First-principles data

Compound & Functional & ΔE vs. initial structure [eV] \\
\hline
Si: silicon with 3 P added and 4 Si removed, in charge state +1, structure 6c9660 & PBEsol & -0.31 \\